First-principles data

gaseous VMe2⁻, anion of: dimethylvanadium by ωB97M-V//ωB97X-D3(BJ) -> 2S+1 (ground state) 5
gaseous PdF4⁺, in loosely held pieces, cation of: palladium tetrafluoride by ωB97M-V//ωB97X-D3(BJ) (remark: a ground state's spin is unsure) -> 2S+1 (ground state) 2
gaseous IrClBr2⁺, cation of: dibromochloroiridium by ωB97M-V//ωB97X-D3(BJ) (remark: a ground state's spin is unsure) -> 2S+1 (ground state) 4
gaseous Zn(acac)⁺, cation of: (acetylacetonato)zinc by ωB97M-V//ωB97X-D3(BJ) -> 2S+1 (ground state) 1
gaseous SiCl2(SH)⁺, cation of: dichloro(sulfanyl)silicon by ωB97M-V//ωB97X-D3(BJ) -> 2S+1 (ground state) 1
gaseous Mo(CO)5(PF3) by ωB97M-V//PBE0-D3(BJ) -> ground-state 2S+1 1
gaseous HfF2(NH2)⁻, anion of: amidodifluorohafnium by ωB97M-V//ωB97X-D3(BJ) -> 2S+1 (ground state) 1
gaseous NbH⁻, anion of: niobium monohydride by ωB97M-V//ωB97X-D3(BJ) (remark: a ground state's spin is unsure) -> 2S+1 (ground state) 4
gaseous Rh(SiH3)(CO), name: carbonyl(silyl)rhodium by ωB97M-V//ωB97X-D3(BJ) -> 2S+1 (ground state) 1
gaseous CrMe2⁺, rearranged, cation of: dimethylchromium by ωB97M-V//ωB97X-D3(BJ) -> 2S+1 (ground state) 6
gaseous Si(NH3), name: amminesilicon by ωB97M-V//ωB97X-D3(BJ) -> 2S+1 (ground state) 3
gaseous Mo(OSi(OH)(OSiH3)2)Cl4 by ωB97M-V//ωB97X-D3(BJ) -> multiplicity of the electronic ground state 2
gaseous MoCl4(NCMe)2⁺, cation of: bis(acetonitrile)tetrachloromolybdenum by ωB97M-V//ωB97X-D3(BJ) -> 2S+1 (ground state) 2
gaseous Ir(NMe2)⁻, anion of: (dimethylamido)iridium by ωB97M-V//ωB97X-D3(BJ) -> 2S+1 (ground state) 2
gaseous Ta(NMe2)2⁻, anion of: bis(dimethylamido)tantalum by ωB97M-V//ωB97X-D3(BJ) -> 2S+1 (ground state) 3
gaseous TeO⁺, cation of: tellurium monoxide by ωB97M-V//ωB97X-D3(BJ) -> 2S+1 (ground state) 2